Computed values

Compound  Symmetry  Case  Method  Remark  Result  measured
Cr₃Se₄ (chromium selenide)  C2/m, no. 12  spins alternating (010) planes  revTPSS  -  density of states within about 0.4 eV of the Fermi level 0.394 states/eV per atom; largest spin moment on one atom 3.157 μB; energy relative to the ferromagnetic start 26.78 meV per Cr atom  Cr3Se4 (C2/m): ordered moment 3 μB (for Cr, 4.2 K, Cr II site)
HfTi₂Ta₃N₆ (hafnium titanium tantalum nitride)  Pmm2, no. 25  -1.5% uniaxial strain along [001]  AM05  -  density of states within about 0.4 eV of the Fermi level 0.415 states/eV per atom  -
Hf₃Si₄N₇  Immm, no. 71  -  DFT (PBE)  -  density of states within about 0.4 eV of the Fermi level 0.272 states/eV per atom  -
RuRhAl₂ intermetallic  P2/m, no. 10  P4/mmm order  DFT (PBE)  doubtful  density of states within about 0.4 eV of the Fermi level 0.416 states/eV per atom  -
CoWP (cobalt tungsten phosphide)  Pnma, no. 62  -  DFT (PBEsol)  -  density of states within about 0.4 eV of the Fermi level 0.617 states/eV per atom  -
Te  P4/mmm, no. 123  -  MS2  -  density of states within about 0.4 eV of the Fermi level 0.571 states/eV per atom  -
Hf₃Zr₃AlSn intermetallic  R3̄, no. 148  -  DFT (PBEsol)  -  density of states within about 0.4 eV of the Fermi level 1.129 states/eV per atom  -
CaHfAl₅Sb₅ (calcium hafnium aluminum antimonide)  Cm, no. 8  +1% biaxial strain in the (010) plane, other dimensions held  DFT (PBEsol)  -  density of states within about 0.4 eV of the Fermi level 0.434 states/eV per atom; energy relative to the unstrained cell 1.303 meV/atom; mean in-plane stress, positive in tension 1.076 GPa  -
NaVPO5  C2/c  spins ferromagnetic  DFT (PBEsol)  -  density of states within about 0.4 eV of the Fermi level 0.248 states/eV per atom; spin polarisation near the Fermi level 97.77 %  -
Pb3Ge7C2  Cm  -  DFT (PBE)  -  density of states within about 0.4 eV of the Fermi level 0.333 states/eV per atom  -
LuVIn intermetallic  Fmm2, no. 42  -  r2SCAN meta-GGA  -  density of states within about 0.4 eV of the Fermi level 0.501 states/eV per atom; largest spin moment on one atom 2.601 μB  -
Fe₃Co₂Ni₇ intermetallic  Pmm2, no. 25  +1.2% biaxial strain in the (001) plane  DFT (PBEsol)  -  density of states within about 0.4 eV of the Fermi level 0.842 states/eV per atom; spin polarisation near the Fermi level -52.09 %; largest spin moment on one atom 2.837 μB; energy relative to the unstrained cell 2.463 meV/atom; mean in-plane stress, positive in tension 3.208 GPa  -